crystal & space group & case & functional & remark & result \\
\hline
α-cristobalite SiO$_2$(101) with single silanols (one OH per surface Si) at 4.9 per nm² & - & reaction O-Zr(NMe2)3* + H2O → O-Zr(NMe2)2(OH)* + HNMe2 (co-reactant's ligand exchange; following O-H* + Zr(NMe2)4 → O-Zr(NMe2)3* + HNMe2; the grafted Zr is bonded to one O and one OH of the surface), 1.63 nm² slab cell & RPBE//r2SCAN+rVV10 & not checked against measurements; includes a rearrangement after desorption; other bonds change too; the starting surface has a lower form & desorption energy of the gaseous product -0.46 eV \\
InP & F-43m & cleavage on the (110) plane, cut between atomic planes 2.09 Å apart, with In and P outermost on both sides & r²SCAN & - & rigid separation energy (at a rigid opening of 0.15 Å) 0.058 J/m²; rigid separation energy (at a rigid opening of 0.3 Å) 0.201 J/m²; rigid separation energy (at a rigid opening of 0.45 Å) 0.391 J/m²; rigid separation energy (at a rigid opening of 0.6 Å) 0.604 J/m²; rigid separation energy (at a rigid opening of 0.64 Å) 0.662 J/m²; rigid separation energy (at a rigid opening of 0.8 Å) 0.891 J/m² \\
the aqueous conversion of [Sn(C2O4)(H2O)2] (distorted seesaw, singlet, ligand bound by 2 carboxyl O) to [Sn(C2O4)(H2O)] (trigonal pyramidal, singlet, ligand bound by 2 carboxyl O) & - & balanced by liquid water; ligand, in any protonation state: oxalate & PBE0-D3(BJ)/SMD//B3LYP-D4 with no outer waters & not checked against measurements & standard Gibbs energy change at 25 °C 3.0 kJ/mol \\
gas-phase reaction TiCl3(NMe2) → TiCl3 + NMe2 & - & - & PBE0-D3(BJ) & not checked against measurements & bond dissociation enthalpy at 298 K 289.7 kJ/mol; reaction entropy at 298 K and 1 bar 179 J/(mol K) \\
the gas-phase silylation Al(C2H5)3 + Si2H6 → Al(C2H5)2(SiH3) + SiH3CH2CH3 & - & - & transition-state theory with Eckart tunneling on PBE0-D3(BJ)//ωB97X-D3(BJ) & not checked against measurements & log10 of the rate constant in cm³ molecule⁻¹ s⁻¹ (100 °C, high-pressure limit) -29.6; log10 of the rate constant in cm³ molecule⁻¹ s⁻¹ (200 °C, high-pressure limit) -26.5; log10 of the rate constant in cm³ molecule⁻¹ s⁻¹ (300 °C, high-pressure limit) -24.5; log10 of the rate constant in cm³ molecule⁻¹ s⁻¹ (400 °C, high-pressure limit) -23.0 \\
intermediate formed en route to RuH(BH$_2$O)F$_4$ in the gas-phase addition reaction between RuOF$_4$ and BH$_3$ & - & singlet state, old and new bonds both present & ωB97X-D3(BJ) & spin-contaminated & entropy at 298 K and 1 bar relative to the separated reactants -138.1 J/(mol K); Ru-B distance (additional bond between the two reactants) 2.49 Å; Ru-B Mayer bond order (additional bond between the two reactants) 0.19; total Hirshfeld charge on the first reactant's atoms -0.13 e; magnitude of the net spin population on the first reactant's atoms 0.01 \\
single-layer GeSe with the SnS-type structure & - & at +2% strain along the zigzag axis with the other axis held, uniform polarization reversal at fixed lattice & r2SCAN+rVV10 & not checked against measurements & switching barrier 373.05 meV per 4-atom cell \\
rutile TiO2 & - & (101) film at -1% biaxial strain, space group P21/c, the ideal rutile cell's axes & r2SCAN+rVV10 & not checked against measurements; from finite fields, so perhaps 2-3% low & optical permittivity along a 6.42; optical permittivity along b 6.36; optical permittivity along c 7.58 \\
gas-phase reaction GaH2(SiH3) → GaH(SiH3) + H & - & - & ωB97M(2)//PBE0-D3(BJ) & not checked against measurements & bond dissociation enthalpy at 298 K 330.1 kJ/mol \\
xenon–barium neutral-atom pair in isolation & - & spin-polarized (unrestricted), lowest state found & scalar-relativistic LDA & unlike r2SCAN's & net number of unpaired spins (0.35 Å apart) 0.00 \\
a-InGaZnO$_4$ cooled at a rate of 270 × 10¹² K/s & - & O atom (bonded to 2 Ga; 2.50 Å from the defect) at interstitial H (charge -1; as H on metal; nearest metals In at 1.8 Å, In at 2.8 Å, Zn at 3.1 Å, Ga at 3.1 Å and Zn at 3.3 Å) & LAK on r2SCAN geometries & such values missed their lab check; a learned potential made the glass; usually not the lowest form at this charge; the sign means little, as η is near 1 & quadrupole coupling C_Q of ¹⁷O -4.85 MHz \\
α-titanium & P6$_3$/mmc, No. 194 & relaxed using the r2SCAN functional & PBEsol + Boltzmann transport with a constant mean free path & not checked against measurements; the lattice has imaginary phonons at 295 K in one or more functionals & transverse orbital magnetoresistance Δρ/ρ (averaged over three axes, with field times mean free path at 100 T nm) 0.37 %; transverse orbital magnetoresistance Δρ/ρ (averaged over three axes, with field times mean free path at 1000 T nm) 19 %; longitudinal orbital magnetoresistance Δρ/ρ (averaged over three axes, with field times mean free path at 100 T nm) 0.11 %; longitudinal orbital magnetoresistance Δρ/ρ (averaged over three axes, with field times mean free path at 1000 T nm) 3.6 % \\
a-InZnO (In:Zn = 1:2) & - & Zn atom (bonded to 4 O at 1.90 to 2.05 Å), quenched structure 2, no defects & HSE06 on r2SCAN geometries & such values missed their lab check; a learned potential made the glass & quadrupole coupling C_Q of ⁶⁷Zn -21.8 MHz \\
adsorption structure of Mo(C$_6$H$_6$)$_2$ on bare, non-hydroxylated β-Mo$_2$N(001) & - & adsorbed without dissociation, 0.69/nm² & rev-vdW-DF2 & partly dissociated, with a bond stretched by over 18%; the surface is metastable, as it has a lower form & shortest bond from adsorbate Mo to surface N 2.05 Å \\
polar Pca2₁ phase of Hf$_{0.5}$Zr$_{0.5}$O$_2$ with 3.12 cat.% Sr and compensating vacancies on 1.56% of O sites & - & (001) film, +1% biaxial strain, Zr$_{16}$Hf$_{15}$SrO$_{63}$ SQS cell, single domain, axis 1 = long axis, axis 3 ∥ P (fluorite reference) & r2SCAN+rVV10 & not checked against measurements & piezoelectric constant e33 -1.77 C/m²; piezoelectric constant e31 -2.01 C/m²; piezoelectric constant e32 -1.81 C/m²; piezoelectric constant e15 -0.37 C/m²; piezoelectric constant e24 0.53 C/m² \\
polar Pca2₁ phase of ZrO$_2$ with 3.12 cat.% Sr and compensating vacancies on 1.56% of O sites & - & (111)-oriented film at +1% epitaxial strain, biaxial, one Zr$_{31}$SrO$_{63}$ special quasirandom structure, uniform switching in which polar layers become spacers and vice versa & LDA & not checked against measurements & switching barrier 37.2 meV per formula unit; energy of the reversed state relative to the start, with the dopants left in place 17.7 meV per formula unit; spontaneous polarization (half the charge switched along c) 49.6 μC/cm² \\
Ga$_2$O$_3$ with an amorphous structure & - & O vacancy holding one H (charge 0; as H on metal; the missing O was bonded to 4 Ga; nearest metals Ga at 1.6 Å, Ga at 2.0 Å, Ga at 2.2 Å, Ga at 2.2 Å and Ga at 3.3 Å) & r²SCAN & not checked against measurements; a learned potential made the glass; it may ionize in a larger cell; this form is never the stable one in HSE06 & standard deviation of the whole ESR pattern from In, Ga and H hyperfine splittings 88.4 mT; standard deviation of the whole ESR pattern from In, Ga and H hyperfine splittings (without the nucleus that adds most) 41.0 mT; participation ratio of the spin (as a share of a cell of about 180 atoms) 0.047 \\
elementary step C$_2$H$_2$_ad → 2 CH_ad on Rh(111) with a B precoverage of 23.8 × 10¹⁴ atoms/cm² & - & simulation cell of 1.01 nm² in the surface plane & optB88-vdW//rev-vdW-DF2 & the same calculation in rev-vdW-DF2 missed its lab check on clean surfaces' barriers; the layer has a lower arrangement that the search missed; the surface itself rearranges; counts from the reactant's rearranged layer; the top may be too high, as its layer is in a higher form than the reactant's; the clean surface's value is doubtful & energy of the transition state less that on the clean surface, both relative to the gas -0.43 eV \\
H-terminated Si(100)-(2×1) (one H per dimer atom) & - & recoil ejection of H from the surface, kick 25° from the outward normal at a random open azimuth to the H atom, which has 1 H-Si bond to the surface and is outermost, 1.18 nm² cell at 0 K, one trajectory after a recoil of 3.866 eV & r2SCAN molecular dynamics & - & magnetic moment within the H's atomic spheres (at 2.46 fs) 0.00 μB; magnetic moment within the H's atomic spheres (at 5.25 fs) 0.00 μB; magnetic moment within the H's atomic spheres (at 10.78 fs) 0.34 μB; magnetic moment within the H's atomic spheres (at 18.32 fs) 0.37 μB; magnetic moment within the H's atomic spheres (at 27.14 fs) 0.38 μB \\
copper dialuminide & I4/mcm, No. 140 & freestanding 1.48-nm-diameter nanowire oriented along the [100] direction, wire stoichiometry Al$_{48}$Cu$_{24}$, 72 atoms in the 1D unit cell, temperature 300 K, axial current flow & r²SCAN & not checked against measurements; partly reconstructed from the ideal cut; the k-mesh may miscount a channel & ballistic conductance (Fermi level shifted by -0.2 eV) 11.0 G₀; ballistic conductance (Fermi level shifted by -0.1 eV) 11.1 G₀; ballistic conductance (Fermi level shifted by +0.1 eV) 11.8 G₀; ballistic conductance (Fermi level shifted by +0.2 eV) 10.0 G₀ \\
PbNb$_3$S$_6$ & P6$_3$/mcm, No. 193 & relaxed using the r2SCAN functional & r²SCAN & - & product ρλ of resistivity and mean free path (constant mean free path, along a) 26.5 ×10⁻¹⁶ Ω m²; product ρλ of resistivity and mean free path (constant mean free path, along c) 592 ×10⁻¹⁶ Ω m²; product ρλ of resistivity and mean free path (constant mean free path, from the conductivity's mean over directions) 38.8 ×10⁻¹⁶ Ω m² \\
first intermediate in the aqueous cleavage of the Si-H bond of Si(SiH3)(SnH3)(OH)-H (a cluster model of SiGeSn) by OH⁻ & - & 3 further explicit waters, etchant at 1 mol/L, associative path; at this point: adduct & ωB97M-V/SMD//B3LYP-D4 & - & Si-H Wiberg bond order (bond to the leaving group) 0.75; intrinsic atomic orbital charge on the central Si 0.81 e; intrinsic atomic orbital charge on the leaving H -0.28 e \\
RuCl$_2$* + H* → RuCl* + HCl* on Ru/Si-terminated CsCl-type RuSi(110) & - & - & RPBE//rev-vdW-DF2 & this method puts whole depositions too far uphill & reaction energy (each species adsorbed separately) 0.97 eV \\
*HCN → *CN + *H over Cu(111) & - & - & r2SCAN+rVV10//rev-vdW-DF2 & the same calculation in rev-vdW-DF2 missed its lab check & activation barrier from the adsorbed reactant 0.81 eV; energy of the transition state relative to the gas-phase reactant 0.29 eV \\
the gas-phase dissociative ionization e⁻ + SiH2(NCO) → SiH(NCO)⁺ + H + 2 e⁻ & - & - & CCSD(T)//ωB97X-D3(BJ) & not checked against measurements & thermochemical threshold energy at 0 K 11.36 eV \\
gaseous GeBr4 & - & name: germanium tetrabromide & r2SCAN-D4//ωB97X-D3(BJ) & this method's mean absolute error is over its lab check's limit & vertical ionization energy 10.09 eV \\
aluminium arsenide & F$\bar{4}$3m, No. 216 & substitutional Sb on the Al sublattice at an anti-phase boundary on (110), after in-plane rigid-body translation from the ideal configuration, in the 0 charge state & r²SCAN & not checked against measurements; the reference site may not be converged & segregation energy (on the site nearest the fault plane, negative if bound) -0.954 eV \\
IrF$_5$(ads) on IrAl(110) with Al/Ir termination & - & - & detailed balance with unit sticking on RPBE//rev-vdW-DF2 & the same calculation in rev-vdW-DF2 missed its lab check on binding energies; some starts fell apart, so it may be short-lived & log10 of the desorption rate constant in s⁻¹ (200 °C) -29.4; log10 of the desorption rate constant in s⁻¹ (300 °C) -20.9; log10 of the desorption rate constant in s⁻¹ (400 °C) -15.1 \\
La–Si co-doped polar o-phase ZrO$_2$ (Pca2_1) with La on 6.25% and Si on 3.12% of cation sites, compensated by vacancies on 1.56% of O sites & - & stress-free, single Zr$_{29}$La$_2$SiO$_{63}$ special quasirandom structure, lowest-barrier path found without constraints for polarization reversal in 32 formula units & r2SCAN+rVV10 & not checked against measurements; its saddle is one of uniform reversal & switching barrier 29.8 meV per formula unit \\
amorphous Al2O3 with 7.2 OH per nm² & - & O atom (bonded to C, and to Al of the surface) of intact adsorbed HCOOH, coverage 0.90 per nm² & r2SCAN ΔSCF on r2SCAN+rVV10 geometries & not checked against measurements; one small patch, and a learned potential made the glass; the surface is metastable, as it has a lower form; at best metastable, as a reacted form is lower & core-level O 1s binding-energy shift (relative to O bonded to C in gaseous HCOOH) 0.00 eV; initial-state part of the O 1s shift (relative to O bonded to C in gaseous HCOOH) 1.25 eV; final-state (screening) part of the O 1s shift (relative to O bonded to C in gaseous HCOOH) -1.25 eV \\
niobium–osmium neutral-atom pair in isolation & - & lowest-lying state found, measured from the free-atom dissociation limit & scalar-relativistic PBE0 & not checked against measurements & interaction energy (0.8 Å apart) 635.0 eV; interaction energy (0.9 Å apart) 374.7 eV; interaction energy (1 Å apart) 222.2 eV \\
cubic diamond (carbon) & - & substitutional P (PC), chemical potentials referenced to the elemental phases & rev-vdW-DF2 with HSE06 band edges & not checked against measurements & formation energy with Fermi level in mid gap 5.24 eV; most stable charge with Fermi level in mid gap 1 e \\